Computed values

CaInP (P3m1) by N12 → me* 0.34 m₀